Q: What does r2SCAN give for hcp-Ru STGB (10-11)[1-210] with Ni solute (one segregated atom for every 0.66 nm² of boundary) (remark: this method missed its lab check)?
A: The segregation energy from a substitutional site in bulk Ru (negative if bound) (most stable site) is -0.48 eV.